First-principles data

Compound, Method, Remark, "Relative energy of substitutional S, referenced to the most stable S state there [eV]", Energy of the S_Ru–v_Ru pair above the most favourable S configuration there [eV], "Interstitial or interstitialcy S defect energy, with the most stable S state there as zero [eV]"
diffusion of S along the (10-12)[1-210] symmetric tilt GB in hcp Ru, RPBE, the same calculation in r2SCAN missed its lab check, 0.00, 0.77, 0.55